First-principles data

trinickel silicide [Pm3̄m] by r²SCAN => density 8.15 g cm⁻³, energy above the convex hull of competing phases -19 meV/atom, cohesive energy 5.09 eV per atom, DOS(E_F) 0.51 per eV per atom [measured: density = 7.857 g/cm³ (X-ray)]
Ru₂Si₂Y [I4/mmm] by r²SCAN => average interband ε_2 from 800 to 2500 nm 22.1, spectrally averaged (700–1350 nm) volume-normalised absorption of a small nanosphere in water 8.4 μm² per μm³, spectrally averaged (400–700 nm) volume-normalised absorption of a small nanosphere in water 18.0 μm² per μm³
Cd₂ScZr [Pm3̄m] by r²SCAN => density 6.92 g cm⁻³, energy above the convex hull of competing phases 26 meV/atom, cohesive energy 3.17 eV per atom, DOS(E_F) 0.60 per eV per atom
BaO₃Po [Imma] by HSE => formation enthalpy -1.76 eV per atom
CuAuSe4 [P21/m] by r²SCAN => formation enthalpy -0.12 eV per atom
2H-LiNbSe₂ by r²SCAN => average electron effective mass 0.59 m_e
HLi₂MgSb [R3m] by r²SCAN => density 2.64 g cm⁻³, energy above the convex hull of competing phases 140 meV/atom, cohesive energy 2.42 eV per atom
Cu₄Pd₄Sb₄Y₃ [P4̄3m] by r²SCAN => magnetic moment per atom 0.00 Bohr magnetons per atom